| Crystal | Symmetry | Theory | Remark | Excess enthalpy over a mechanical mixture of R3m SnGe4SSe4 and R3m SnGe4STe4 [meV/atom] |
|---|---|---|---|---|
| Sn2Ge8S2Te7Se | Pm | HSE | doubtful: it includes the strain energy of another functional's geometry | 3.953 |